Calculated properties

Compound; Space group; Method; Remark; Total magnetic moment per atom [Bohr magnetons per atom]
Au2RuSe3; Pca21; r2SCAN+rVV10; -; 0.00
ScZrO3; R32; DFT (r2SCAN); -; 0.00
Cu4O5Pt; Cccm; r2SCAN+U+rVV10; -; 0.00
GeSSe2; P2_1/c; DFT (r2SCAN); -; 0.00
Ti15MnC8; R3m; DFT-PBEsol; the magnetic order is undecided; 0.08
YFe2Ge2; I4/mmm; DFT (r2SCAN); -; 1.06
CaIn2Pt5; I4/mmm; DFT (r2SCAN); -; 0.00
CaCl2F12; P-3; DFT (r2SCAN); -; 0.00
Ba2O6Ru; P2_1/c; DFT (r2SCAN); -; 0.34
As2Fe3O2Sr2; I4/mmm; DFT (r2SCAN); -; 0.00
Al10O44Si15; P1; hybrid DFT (HSE06); -; 0.00
tungsten digermanide (WGe2); I4/mmm; DFT (r2SCAN); -; 0.00
FeGa2Sn; P4/mmm; DFT (r2SCAN); -; 0.00
Ga2O4SeTi; C2; r2SCAN+U+rVV10; -; 0.00
Fe18Li17MgS16Se20; I-4; r2SCAN+rVV10; -; 0.01
GeHfO6Zn2; P-1; DFT (r2SCAN); -; 0.00